Simulation summary

At the r2SCAN meta-GGA level, Sc2PtSi3 (Fmmm) shows a Drude plasma frequency of 3.27 eV, a root-mean-square Fermi velocity of 3.87 ×10⁵ m/s, a λ × ρ0 of 18.8 ×10⁻¹⁶ Ω m², an ωp,min of 2.65 eV, a plasma frequency along the direction where it is highest of 3.58 eV and a best-axis ρλ of 16.2 ×10⁻¹⁶ Ω m².
At the r2SCAN meta-GGA level, Ga3Au9Ca2 (#21) shows a Drude plasma frequency of 4.05 eV, a root-mean-square Fermi velocity of 6.45 ×10⁵ m/s, a λ × ρ0 of 21.2 ×10⁻¹⁶ Ω m², an ωp,min of 4.00 eV, a plasma frequency along the direction where it is highest of 4.10 eV and a best-axis ρλ of 19.9 ×10⁻¹⁶ Ω m².
At the r2SCAN meta-GGA level, PtPd3Ca2As4 (#115) shows a Drude plasma frequency of 4.16 eV, a root-mean-square Fermi velocity of 5.73 ×10⁵ m/s, a λ × ρ0 of 17.6 ×10⁻¹⁶ Ω m², an ωp,min of 3.14 eV, a plasma frequency along the direction where it is highest of 4.58 eV and a best-axis ρλ of 14.3 ×10⁻¹⁶ Ω m².
At the r2SCAN meta-GGA level, V12Sn3P (Pmmm) shows a Drude plasma frequency of 1.53 eV, a root-mean-square Fermi velocity of 1.29 ×10⁵ m/s, a λ × ρ0 of 30.8 ×10⁻¹⁶ Ω m², an ωp,min of 1.44 eV, a plasma frequency along the direction where it is highest of 1.66 eV and a best-axis ρλ of 29.5 ×10⁻¹⁶ Ω m².
At the r2SCAN meta-GGA level, GaLa2Ge2 (#12) shows a Drude plasma frequency of 1.86 eV, a root-mean-square Fermi velocity of 3.79 ×10⁵ m/s, a λ × ρ0 of 57.8 ×10⁻¹⁶ Ω m², an ωp,min of 1.61 eV, a plasma frequency along the direction where it is highest of 2.09 eV and a best-axis ρλ of 46.9 ×10⁻¹⁶ Ω m².
At the r2SCAN meta-GGA level, Ga3Pd12Nb (#123) shows a Drude plasma frequency of 3.08 eV, a root-mean-square Fermi velocity of 3.13 ×10⁵ m/s, a λ × ρ0 of 18.4 ×10⁻¹⁶ Ω m², an ωp,min of 2.27 eV, a plasma frequency along the direction where it is highest of 3.41 eV and a best-axis ρλ of 16.1 ×10⁻¹⁶ Ω m².
According to r2SCAN meta-GGA, MgCu6Zn5 (Cmmm) has a Drude plasma frequency of 8.14 eV, a root-mean-square Fermi velocity of 11.9 ×10⁵ m/s, a λ × ρ0 of 9.11 ×10⁻¹⁶ Ω m², an ωp,min of 7.76 eV, a plasma frequency along the direction where it is highest of 8.77 eV and a best-axis ρλ of 7.92 ×10⁻¹⁶ Ω m².
At the r2SCAN meta-GGA level, Ti3S4 (#65) shows a Drude plasma frequency of 3.03 eV, a root-mean-square Fermi velocity of 3.21 ×10⁵ m/s, a λ × ρ0 of 18.8 ×10⁻¹⁶ Ω m², an ωp,min of 2.45 eV, a plasma frequency along the direction where it is highest of 3.49 eV and a best-axis ρλ of 14.5 ×10⁻¹⁶ Ω m².